compound, space group, method, remark, formation energy from the elements [eV/atom], experiment
Li3LaPSb, P3m1, PET-MAD-S 1.6 (machine-learned potential), -, -1.05, -
alpha-germanium monosulfide, -, PET-OMat-S (machine-learned potential), doubtful: it includes the strain energy of another functional's geometry, -0.26, formation enthalpy -69 kJ/mol (298 K)
tetragonal Al4 Sr1, "I4/mmm, tetragonal", PBE+D3, doubtful: it includes the strain energy of another functional's geometry, -0.25, -
monoclinic Al1 N3 Sc1 Y1, "C2/c, monoclinic", PBE, -, -1.38, -